First-principles data

Ti(N(CH3)2)2Cp adsorbed on Si-terminated TiSi(210) (axes b < c < a) was studied in r2SCAN+rVV10//rev-vdW-DF2 (remark: the same calculation in rev-vdW-DF2 missed its lab check), where its formation energy (against Ti(s), CH4(g), NH3(g) and H2(g)) equals 6.64 eV. Within optB88-vdW//rev-vdW-DF2, the reaction Ti(N(CH3)2)2(NH)Cl2* → Ti(N(CH3)2)2(HCl)NCl* on N/Ti-terminated TiN(100) (remark: this method puts whole depositions too far uphill) is found to have a reaction energy (each species adsorbed separately) of 1.72 eV.